DFT results

According to r2SCAN+rVV10 with HSE06 band edges, Hᵢ in Ca₅Ga₂Sb₆ (Pbam, No. 55) has a (0/-) level relative to the valence band maximum of 0.02 eV and a (0/-) level's depth below the conduction band minimum of 0.35 eV. According to HSE, Nd on Na's site in Rb2NaAl6F21 (C2) (remark: further charges may be stable; By its imaginary polar vibration the perfect crystal would distort at 0 K, and these numbers are for the undistorted form; 4f levels left out) has a (2+/+) level relative to the valence band maximum of 7.73 eV and a (2+/+) level's depth below the conduction band minimum of 1.84 eV. At the DD-RSH-CAM level, Ta vacancy in NaBa3TaO6 (R-3c) (remark: further charges may be stable) shows a (2+/+) level relative to the valence band maximum of 2.14 eV, a (2+/+) level's depth below the conduction band minimum of 4.20 eV, a (+/0) level relative to the valence band maximum of 2.23 eV, a (+/0) level's depth below the conduction band minimum of 4.10 eV, a (0/-) level relative to the valence band maximum of 2.82 eV and a (0/-) level's depth below the conduction band minimum of 3.52 eV. According to HSE, Mg_{In} in ordered In₁.₇₅Ga₀.₂₅O₃ (C2/c, No. 15) (site 4a at 0 0 0) (remark: further charges may be stable) has a (+/0) level relative to the valence band maximum of 0.30 eV, a (+/0) level's depth below the conduction band minimum of 2.35 eV, a (0/-) level relative to the valence band maximum of 0.58 eV and a (0/-) level's depth below the conduction band minimum of 2.08 eV. At the HSE level, interstitial H in SrHfO3 (Pnma) shows a (+/-) level relative to the valence band maximum of 4.25 eV and a (+/-) level's depth below the conduction band minimum of 1.61 eV. At the HSE level, V_{Cu} in CuHg₂InS₄ (Pmn2₁, No. 31) shows a (0/-) level relative to the valence band maximum of 0.03 eV and a (0/-) level's depth below the conduction band minimum of 0.69 eV. According to r²SCAN, Cuᵢ-C_{O} in baddeleyite-type HfO₂ (remark: the host may rearrange around C_O–Cu_i(+4); a level of C_O–Cu_i may be missing) has a (4+/0) level relative to the valence band maximum of 1.69 eV. According to r2SCAN+rVV10 with HSE06 band edges, S_{O} in epsilon-MoO₃ (site 2e at 0.6 0.25 0.18) has a (4+/3+) level relative to the valence band maximum of 1.47 eV, a (4+/3+) level's depth below the conduction band minimum of 1.81 eV, a (0/-) level relative to the valence band maximum of 2.75 eV and a (0/-) level's depth below the conduction band minimum of 0.54 eV. At the HSE level, interstitial P in LiBeP (P4/nmm) shows a (+/-) level relative to the valence band maximum of 0.72 eV and a (+/-) level's depth below the conduction band minimum of 1.05 eV. At the r²SCAN level, Ti_{Al}-S_{N} in wurtzite AlN (remark: at or just beyond a band edge in HSE06) shows a (0/-) level relative to the valence band maximum of 5.12 eV. At the HSE level, S_{Si} in Cu₂SiS₃ (Cmc2₁, No. 36) (remark: further charges may be stable) shows a (0/-) level relative to the valence band maximum of 0.54 eV, a (0/-) level's depth below the conduction band minimum of 1.92 eV, a (-/2-) level relative to the valence band maximum of 1.40 eV and a (-/2-) level's depth below the conduction band minimum of 1.06 eV. According to r2SCAN with HSE06 band edges, V_{Hf} in Hf₂RuPdBi₂ (I4̄2d, No. 122) (remark: further charges may be stable) has a (-/2-) level relative to the valence band maximum of 0.22 eV, a (-/2-) level's depth below the conduction band minimum of 0.33 eV, a (2-/3-) level relative to the valence band maximum of 0.34 eV, a (2-/3-) level's depth below the conduction band minimum of 0.21 eV, a (3-/4-) level relative to the valence band maximum of 0.50 eV and a (3-/4-) level's depth below the conduction band minimum of 0.05 eV. According to DD-RSH-CAM, V_{S} in Ag₂HgSiS₄ (I4̄2m, No. 121) has a (2+/0) level relative to the valence band maximum of 0.99 eV and a (2+/0) level's depth below the conduction band minimum of 0.93 eV. At the PBE0 level, Zr_{Si}-Al_{Si} in alpha-quartz SiO₂ (P3₂21, No. 154) (remark: the host may rearrange around Al_Si–Zr_Si(+1)) shows a (+/0) level relative to the valence band maximum of 0.57 eV. According to r2SCAN+rVV10 with HSE06 band edges, F_{Se} in BaGa₂Se₄ (Cccm, No. 66) (site 8l at 0.24 0.91 0) has a (+/0) level relative to the valence band maximum of 1.91 eV, a (+/0) level's depth below the conduction band minimum of 0.90 eV, a (0/-) level relative to the valence band maximum of 2.01 eV and a (0/-) level's depth below the conduction band minimum of 0.80 eV. At the r2SCAN with HSE06 band edges level, Hᵢ in Cs₃Y(PO₄)₂ (P2₁, No. 4) shows a (+/-) level relative to the valence band maximum of 4.22 eV and a (+/-) level's depth below the conduction band minimum of 2.03 eV. According to HSE, a vanadium substitutional on Si in sinoite (Si₂ON₂) has a (+/0) level relative to the valence band maximum of 1.56 eV, a (+/0) level's depth below the conduction band minimum of 5.03 eV, a (0/-) level relative to the valence band maximum of 3.25 eV, a (0/-) level's depth below the conduction band minimum of 3.34 eV, a (-/2-) level relative to the valence band maximum of 6.26 eV and a (-/2-) level's depth below the conduction band minimum of 0.32 eV. According to DD-RSH-CAM, Mo_{V} in ScVO₄ (Cmcm, No. 63) (remark: further charges may be stable) has a (+/0) level relative to the valence band maximum of 4.82 eV and a (+/0) level's depth below the conduction band minimum of 1.43 eV. According to r²SCAN, Ga on Si's site next to Pt on Si's site in diamond cubic Si (Fd-3m) has a (+/0) level relative to the valence band maximum of 0.29 eV and a (0/-) level relative to the valence band maximum of 0.62 eV. At the PBE0 level, V_{Ga} in monoclinic Ga₂O₃ (remark: v_Ga(+2) can rearrange into a lower defect; the host may rearrange around v_Ga(+2); v_Ga(+1) can rearrange into a lower defect; the host may rearrange around v_Ga(+1); v_Ga can rearrange into a lower defect) shows a (2+/+) level relative to the valence band maximum of 0.74 eV. At the r2SCAN with HSE06 band edges level, Ba_{Zn} in BaZn₂Si₂O₇ (Cmcm, No. 63) shows a (+/0) level relative to the valence band maximum of 0.70 eV and a (+/0) level's depth below the conduction band minimum of 4.57 eV. According to HSE, V on Ca's site in Ca2B6O11 (P21/c) has a (2-/3-) level relative to the valence band maximum of 6.97 eV and a (2-/3-) level's depth below the conduction band minimum of 0.55 eV. At the HSE level, Cu_{Ga} in chalcopyrite CuGaS₂ shows a (0/-) level relative to the valence band maximum of 0.38 eV, a (0/-) level's depth below the conduction band minimum of 1.77 eV, a (-/2-) level relative to the valence band maximum of 1.11 eV and a (-/2-) level's depth below the conduction band minimum of 1.03 eV. At the r2SCAN with HSE06 band edges level, Hᵢ in ordered Mg₀.₂₅Zn₀.₇₅O (Pmn2₁, No. 31) shows a (+/0) level relative to the valence band maximum of 3.15 eV and a (+/0) level's depth below the conduction band minimum of 0.06 eV.